Computed values

HfTaSe4 (space group P-3m1, No. 164) (+1.5% isotropic strain within the (0001) plane) was studied in HSE06+D3(BJ), where its electronic DOS in a window of about ±0.2 eV centered on the Fermi energy equals 0.322 states/eV per atom.
Ru3AlCo3 (space group R3m, No. 160) was studied in BEEF-vdW (remark: not the ground state), where its electronic DOS in a window of about ±0.2 eV centered on the Fermi energy equals 1.273 states/eV per atom, its spin polarisation near the Fermi level equals -20.98 % and its highest spin moment of any atom equals 1.586 μB.